Calculated properties

| Compound | Space group | Functional | VB1–VB2 splitting [eV] |
|---|---|---|---|
| hexagonal Tl$_3$(CO$_3$)F | #176 | r2SCAN | 0.00 |